Simulation summary

- alpha-Al2O3 (R-3c), interstitial H next to interstitial H, charge +2, C1 symmetry: DFT-r2SCAN d<sub>min</sub>(H–O) at the defect 0.989 Å, H···O distance from the other of the defect's two H atoms to the nearest acceptor it faces 1.696 Å, 2nd smallest bond length r(H–O) at the defect centre 0.992 Å, H···O distance from one of the defect's two H atoms to the nearest acceptor it faces 1.7 Å, net integrated spin magnetization 0 μ_B
- α-quartz SiO2 (P3221), Ge on Si's site next to interstitial H, charge +1, C1 symmetry: DFT-r2SCAN length of the H–O bond at the defect center in a supercell of 72 lattice sites with single-k-point sampling 0.989 Å, H···O distance from the defect's H to the nearest acceptor it faces (72-site supercell, single k-point) 2.125 Å, net integrated spin magnetization 0 μ_B
- bixbyite indium oxide, H interstitial (H<sub>i</sub>), defect charge +1, C1 point symmetry: PBEsol at r²SCAN's lattice length of the defect's H-O bond 1.012 Å, H...O separation between the hydrogen of the defect and the closest acceptor it points towards 1.71 Å
- wurtzite ZnO (P63mc), Sn on Zn's site next to interstitial H, charge +1, Cs symmetry: HSE06 at r²SCAN's lattice length of the defect's H-O bond 0.970 Å, H...O separation between the hydrogen of the defect and the closest acceptor it points towards 2.079 Å
- monoclinic hafnium oxide (P2<sub>1</sub>/c, No. 14), H–Sr defect pair (H<sub>i</sub>–Sr<sub>Hf</sub>), defect charge -1, C1 point symmetry: HSE06 at r²SCAN's lattice length of the defect's H-O bond 0.968 Å, H...O separation between the hydrogen of the defect and the closest acceptor it points towards 1.933 Å
- monoclinic zirconia, H–F defect pair (H<sub>i</sub>–F<sub>i</sub>), defect charge +1, C1 point symmetry: PBEsol at r²SCAN's lattice length of the defect's H-O bond 0.991 Å, H...O separation between the hydrogen of the defect and the closest acceptor it points towards 1.797 Å, d<sub>min</sub>(F–O) at the defect 2.185 Å